First-principles data

Sr2PtZn3Ge4 in P-4m2, neutral V_Zn (5-fold site), supercell size: 30 atoms, reference: pure elements by r2SCAN+SOC (remark: doubtful: it includes the strain energy of another functional's geometry) => formation energy 0.74 eV
Rb2Mg3GeP4 in C222, neutral He_i, supercell size: 30 atoms, reference: pure elements by DFT (PBEsol) => formation energy 0.46 eV
Nb2W2CN3 in P3m1 by DFT (PBEsol) => elastic modulus C33 791.5 GPa, elastic modulus C44 208.8 GPa, VRH Poisson's ratio 0.243
TaTi2Fe3As3 in Amm2 by DFT (PBEsol) => mean interatomic distance between tantalum and its 15 nearest neighbouring atoms 2.853 Å
Pb4SnSe5 in C2/m, (100) surface, 12.4 Å film by N12 => ionization potential (IP) 4.29 eV
Sn3Br2I4 in P-3m1, Sb substituting for Sn (next to 3 Br and 3 I), 1 in 12 by TM (remark: doubtful: the moment doesn't fit the electron count, so bands are partly filled on this k-mesh) => calculated largest spacing between adjacent energy levels near the Fermi level 1.208 eV, calculated HOMO-LUMO gap 0.000 eV
Si6C in I-4m2, Ge_Si (site 4 of 7), 8.33% Ge doping by r2SCAN+SOC => density of states within about 0.4 eV of the Fermi energy 0.038 states/eV per atom
Na2SnBr4 in Cmmm, Pb_Sn, substitution level 1/4 by SCAN+rVV10 (remark: doubtful: it includes the strain energy of another functional's geometry) => ΔE_sub -0.57 eV